Simulation summary

At the r2SCAN meta-GGA level, a Zn atom (bonded to 4 O; 3.54 Å from the defect) at interstitial H (charge +1; as a hydroxyl; nearest metals Ga at 2.4 Å, In at 2.7 Å, Ga at 3.3 Å, Zn at 3.5 Å and Ga at 3.7 Å) in InGaZnO4 (amorphous, low density, 4.75 g/cm³) (remark: such values missed their lab check; a learned potential made the glass) shows a quadrupole coupling C_Q of ⁶⁷Zn of 30.4 MHz and a field-gradient asymmetry η of 0.33.